DFT results

ordered InTe0.5Se0.5 (space group R3m, rhombohedral) was studied in r2SCAN+rVV10, where its formation energy from the elements equals -0.5 eV per atom.